## AlGa₂ScO₆ (space group R3, No. 146), uniaxial [0001] strain of +2.4%
GLLB-SC results
hole eff. mass (directional harmonic avg.): 2.652 m_e

## LGSe (space group Ima2, No. 46)
PBEsol results
remark: doubtful: the gap is so narrow that the bands may be inverted
hole eff. mass (directional harmonic avg.): 0.444 m_e